crystal & case & theory & remark & net Nb growth per cycle at 300 °C [atoms/nm²] & net Si growth per cycle at 300 °C [atoms/nm²] & net Nb growth per cycle at 400 °C [atoms/nm²] & net Si growth per cycle at 400 °C [atoms/nm²] \\
\hline
thermal ALD cycle NbCl$_{5}$ → purge → SiH$_{3}$CH$_{3}$ → purge for NbSi$_{2}$ on the Si-terminated (10$\bar{1}$2) surface of NbSi$_{2}$ & doses: 10 Pa for 2 s then 100 Pa for 10 s, with 5 s purges & a mean-field microkinetic model on optB88-vdW//rev-vdW-DF2 (worse than guessing on published processes) & this model missed its lab check; some by-products' volatility is assumed; saturation is unsure, as dense layers rebuild the surface; etching, with solid C favoured; that may be false, as this functional puts deposition too far uphill; the amount may depend on the film's assumed reach & -5.0 & -10 & -5.0 & -10 \\